## ordered Al0.75Ga0.25P (space group P-43m), -0.8% equibiaxial strain in (111)
PBE results
hole effective mass (harmonic mean over directions): 0.317 m_e
E_strained − E_unstrained: 1.618 meV/atom
mean biaxial stress (tension positive): -1.576 GPa